When bridgmanite (magnesium metasilicate) [Pnma] is calculated with HSE06 hybrid DFT, the magnetic moment per atom is 0.00 Bohr magnetons per atom.

We ran r2SCAN meta-GGA on Al3Pd2Ce [P6/mmm] and found that its magnetic moment per atom is 0.00 Bohr magnetons per atom.

When InPdSc2 [Fm-3m] is calculated with DFT (PBE), the magnetic moment per atom is 0.00 Bohr magnetons per atom.

When Mo6HgSe6S2 [R-3] is calculated with r2SCAN meta-GGA, the magnetic moment per atom is 0.12 Bohr magnetons per atom.

We ran r2SCAN meta-GGA on ZnCaO2 [R-3m] and found that its magnetic moment per atom is 0.00 Bohr magnetons per atom.

When Co2MnAs [Cmcm] is calculated with r2SCAN meta-GGA, the magnetic moment per atom is 0.00 Bohr magnetons per atom.

We ran r2SCAN meta-GGA on Zn4NaSb3 [P-6m2] and found that its magnetic moment per atom is 0.00 Bohr magnetons per atom.

When Bi2SnCa3Ba3 [P-62m] is calculated with r2SCAN+rVV10, the magnetic moment per atom is 0.22 Bohr magnetons per atom.

When As4Se2S3 [P21/m] is calculated with r2SCAN+D4, the magnetic moment per atom is 0.00 Bohr magnetons per atom.

When AcTh2PS4 [P21/c] is calculated with r2SCAN+rVV10, the magnetic moment per atom is 0.00 Bohr magnetons per atom.

We ran r2SCAN+rVV10 on double perovskite AuAgCs2Cl6 [I4/mmm] and found that its magnetic moment per atom is 0.00 Bohr magnetons per atom.

When Bi3MnSr5O [P4/nmm] is calculated with r2SCAN meta-GGA, the magnetic moment per atom is 0.00 Bohr magnetons per atom.

We ran HSEsol on BiCs3Se3 [P213] and found that its magnetic moment per atom is 0.00 Bohr magnetons per atom.

When Co3MnMg2 [P63/mmc] is calculated with DFT (PBE), the magnetic moment per atom is 0.00 Bohr magnetons per atom.

We ran DFT (PBE) on Hf2SrBaO6 [I-42m] and found that its magnetic moment per atom is 0.00 Bohr magnetons per atom.

We ran r2SCAN meta-GGA on VMgRbO4 [P63] and found that its magnetic moment per atom is 0.00 Bohr magnetons per atom.